DFT results

- Ag₂GaGeTe₄ (I4̄), aluminum substitutional on gallium, 1 in 4: GGA-PBEsol substitution energy E_sub -0.28 eV
- In3Ga2N5 (I-4m2), Cd substituting for In (site 2 of 2), 1 in 15: GGA-PBEsol substitution energy E_sub 2.10 eV
- Cs₂InBiI₆ (R3̄), antimony substitutional on bismuth, 1 in 4: HSE06 hybrid DFT (remark: doubtful: it includes the strain energy of another functional's geometry) substitution energy E_sub 0.54 eV
- Sc₂PdCuAl₄ (Amm2), titanium substitutional on scandium (next to 10 Al and 3 Cu), 1 in 8: DFT-LDA (remark: doubtful: it includes the strain energy of another functional's geometry) substitution energy E_sub 0.87 eV